Sr2HfO4 [I41/acd], O vacancy, site 16d at 0 0.25 0.29; r2SCAN with HSE06 band edges (remark: further charges may be stable; The perfect crystal gains by a distortion that a defect or a carrier set off in another calculation, so it is probably unstable at 0 K, and these numbers are for the undistorted form); zero-phonon line energy E_ZPL for capture of a hole by the defect with charge +1 3.24 eV; dFC (hole capture, initial charge state +1) 0.97 eV; mean phonon energy ħω for hole capture at q = +1 47 meV; lower bound on the Huang–Rhys factor S for hole capture in charge state +1 20.7; classical activation barrier to radiationless hole capture at a centre of charge +1 1.33 eV; vertical emission energy for radiative hole capture by the +1 state 2.27 eV
CdF₆Sn [R-3, No. 148], substitutional Sb impurity at the Sn site (SbSn); r2SCAN with HSE06 band edges; zero-phonon line energy E_ZPL for capture of a hole by the defect with charge 0 5.15 eV; dFC (hole capture, initial charge state 0) 1.74 eV; mean phonon energy ħω for hole capture at q = 0 63 meV; lower bound on the Huang–Rhys factor S for hole capture in charge state 0 27.7; classical activation barrier to radiationless hole capture at a centre of charge 0 1.67 eV; vertical emission energy for radiative hole capture by the 0 state 3.41 eV
Zn3TeS2 [Cc], Te vacancy; r2SCAN with HSE06 band edges; zero-phonon line energy E_ZPL for capture of a hole by the defect with charge +1 1.66 eV; dFC (hole capture, initial charge state +1) 1.27 eV; mean phonon energy ħω for hole capture at q = +1 17 meV; lower bound on the Huang–Rhys factor S for hole capture in charge state +1 76.1; classical activation barrier to radiationless hole capture at a centre of charge +1 0.03 eV
Ca₃InP₃ [Pnma, No. 62], substitutional O impurity at the P site (OP), site 4c at 0.1 0.25 0.89; r2SCAN with HSE06 band edges (remark: further charges may be stable); zero-phonon line energy E_ZPL for capture of an electron by the defect with charge +1 0.93 eV; E_rel (e⁻ capture at q = +1) 1.17 eV